First-principles data

Task: estimate the HSE06 result for Co on Ge's site in diamond-cubic Ge (Fd-3m) (at the measured lattice, charge -1, spin 1, about C3v symmetry, nucleus: Co with 4 Ge at 2.36 to 2.39 Å, part of the defect and with the most spin) (remark: transition-metal guests' couplings missed their lab check; sensitive to the k-mesh; the orbital term is left out, and may be large).
Answer: principal ⁵⁹Co hyperfine value (smallest in size) -53.5 MHz, principal ⁵⁹Co hyperfine value (middle in size) -53.5 MHz, principal ⁵⁹Co hyperfine value (largest in size) -118 MHz and core-polarization part of the isotropic ⁵⁹Co hyperfine coupling -272 MHz